ZnV₃O₈ in Cm by r²SCAN+U -> V–O nearest-neighbor distance 1.61 Å, Zn–O nearest-neighbor distance 1.96 Å
SrY₂O₄ in Cmcm by DFT (r2SCAN) -> Y–O nearest-neighbor distance 2.20 Å, Sr–O nearest-neighbor distance 2.44 Å